DFT results

At the LAK on r2SCAN geometries level, an O atom (of a hydroxyl; neighbours Zn at 2.04 Å (which has 4 O), In at 2.10 Å (4 O); H at 0.992 Å; 0.99 Å from the defect) at interstitial H (charge -1; as a hydroxyl; nearest metals Zn at 2.6 Å, Ga at 2.7 Å, In at 2.7 Å, Zn at 2.8 Å and Ga at 2.8 Å) in amorphous InGaZnO4 (a-InGaZnO4) (remark: such values missed their lab check; a learned potential made the glass; metals trap two of the electrons, and in HSE06 such forms are almost never as stable as charge +1) shows a nuclear quadrupole coupling constant C_Q of ¹⁷O of 6.45 MHz and an electric field gradient asymmetry parameter of 0.64.
At the HSE06 on r2SCAN geometries level, an O atom (bonded to 1 Ga and 3 Zn; 2.83 Å from the defect) at an O vacancy (charge 0; the missing O was bonded to 1 Ga and 2 Zn; nearest metals Ga at 1.6 Å, Zn at 1.6 Å, Zn at 1.7 Å, Zn at 3.2 Å and Ga at 3.3 Å) in amorphous Ga-Zn oxide (Ga:Zn = 1:5) (remark: such values missed their lab check; a learned potential made the glass) shows a nuclear quadrupole coupling constant C_Q of ¹⁷O of -1.80 MHz.
At the r2SCAN level, an O atom (bonded to 1 In and 3 Ga; to 1 In and 2 Ga without the defect; 3.59 Å from the defect) at an O vacancy holding one H (charge -1; as H on metal; the missing O was bonded to 2 In and 2 Ga; nearest metals Ga at 1.9 Å, Ga at 2.4 Å, In at 2.5 Å, In at 2.6 Å and In at 2.7 Å) in In-Ga-O in the amorphous phase (In:Ga at. ratio 1:2) (remark: such values missed their lab check; a learned potential made the glass; metals trap two of the electrons, and in HSE06 such forms are almost never as stable as charge +1) shows a nuclear quadrupole coupling constant C_Q of ¹⁷O of -2.26 MHz and an electric field gradient asymmetry parameter of 0.35.
At the r2SCAN with semicore states level, an O atom (bonded to 3 In and 1 Zn at 2.01 to 2.13 Å) in amorphous oxide with a metal composition of In:Ga:Zn = 2:1:1 (defect-free, melt-quenched sample 2) (remark: such values missed their lab check; a learned potential made the glass) shows a nuclear quadrupole coupling constant C_Q of ¹⁷O of -1.48 MHz.